First-principles data

TaNbO5 in P-1 | MACE-MPA-0 (machine-learned potential) | enthalpy of mixing ΔH_mix from the C2/c end members Nb₂O₅ and Ta₂O₅ 0.471 meV atom⁻¹